DFT results

crystal, system, method, remark, A_iso(¹¹⁵In) [MHz], A_min(¹¹⁵In) (hyperfine principal value of smallest magnitude) [MHz], A_mid(¹¹⁵In) (hyperfine principal value of intermediate magnitude) [MHz], principal ¹¹⁵In hyperfine coupling constant of greatest magnitude [MHz]
InGaZnO4 in the amorphous phase, "In atom (neighbours O at 2.16, 2.17, 2.18, 2.19, 2.21 and 2.21 Å; nearest metal Ga at 2.96 Å; 3.85 Å from the defect) at interstitial H (charge 0; as H on metal; nearest metals Zn at 1.8 Å, Zn at 2.3 Å, In at 3.2 Å, Ga at 3.2 Å and In at 3.3 Å)", HSE06 on r2SCAN geometries, a learned potential made the glass; the structure isn't a minimum in HSE06; this method's Ga and In couplings were 30 to 70% too small in two measured radicals; the isotropic part lacks core polarization; this form is never the stable one in HSE06, -15.2, -14.8, -15.3, -15.5